compound & symmetry & case & theory & position of the ³T_2(³F) band of Ni²⁺ [eV] & Ni²⁺ ³A_2 → ³T_1(F) transition energy [eV] & Ni²⁺ ³T_1(P) band position [eV] \\
\hline
trigonal ZnSb$_2$O$_6$ & P$\bar{3}$1m, No. 162 & - & NEVPT2 & 0.66 & 1.14 & 2.89 \\
orthorhombic KMgCl$_3$ & - & ion: Ni2+, site: Mg & NEVPT2 & 0.74 & 1.27 & 2.93 \\
hexagonal Cs$_2$Mg$_2$(SO$_4$)$_3$ & P6$_3$, No. 173 & - & NEVPT2 & 0.63 & 1.08 & 2.86 \\
triclinic Y$_6$Mg$_7$Ga$_8$O$_{28}$ & P$\bar{1}$, No. 2 & - & NEVPT2 & 0.87 & 1.51 & 3.16 \\
brannerite-type MgV2O6 & C2/m & - & NEVPT2 & 0.94 & 1.63 & 3.27 \\